DFT results

## monoclinic HfO2 (space group P21/c), Lu on Hf's site next to interstitial Li, charge +1, spin 1/2, about C1 symmetry, nucleus: Hf with 7 O at 2.04 to 2.22 Å, 2.14 Å from the atom with the most spin
DD-PBE0 on HSE06 geometries results
remark: the isotropic part lacks core polarization
¹⁷⁷Hf Fermi contact hyperfine interaction: -18.4 MHz
¹⁷⁷Hf anisotropic hyperfine parameter b (A∥ = a + 2b): -0.71 MHz